Ca7TiN6 (space group No. 72); r²SCAN; formation energy: -1.18 eV/atom
FePd2 (space group I4/mmm); r²SCAN; formation energy: -0.16 eV/atom
Mg7Ru2O9 (space group No. 162); r²SCAN; formation energy: -2.32 eV/atom
Co16CP15 (space group No. 8); GGA-PBEsol; formation energy: -0.63 eV/atom
CdGe52Te (space group No. 216); r2SCANh; formation energy: 0.05 eV/atom
Fe7Sn (space group No. 229); r²SCAN; formation energy: 0.08 eV/atom
Cs2Hg2I4Br2·H2O (space group No. 7); r2SCAN+rVV10; formation energy: -1.04 eV/atom
CsAlAs2Se5 (space group P1); r²SCAN; formation energy: -0.68 eV/atom